Computed values

At the HSE06-D3(BJ)//r2SCAN+rVV10 level, the reaction O-SbI2* + H2O → O-SbI(OH)* + HI (co-reactant's ligand exchange; following O-H* + SbI3 → O-SbI2* + HI; the grafted Sb is bonded to one O of the surface) on α-cristobalite SiO2(101) with 4.9 single silanols per nm² (1.63 nm² cell) (remark: r2SCAN+rVV10 missed its lab check on barriers; a lower path may exist) shows an activation energy from the adsorbed state of 1.21 eV, a transition state energy with respect to the isolated reactants of 0.48 eV, a reverse barrier from the adsorbed products of 0.07 eV and an energetic span of the reaction path, desorption included (largest rise from any state to a later one) of 1.49 eV.